With hybrid DFT (HSE06), we obtain for the Te$_\text{Si}$–Se$_\text{Si}$ pair in c-Si (charge +1, spin 1/2, about C3v symmetry, nucleus: Te with 3 Si at 2.57 Å, part of the defect, 4.08 Å from the atom with the most spin) (remark: probably depends on the cell's size; sensitive to the k-mesh; the isotropic part lacks core polarization; in a test radical the isotropic part was over 25% off the all-electron value) a tellurium-125 principal hyperfine constant smallest in magnitude of -462 MHz, a ¹²⁵Te hyperfine coupling, principal component of middle absolute value of -462 MHz and a ¹²⁵Te A$_{zz}$ (principal hyperfine value of largest magnitude) of -479 MHz.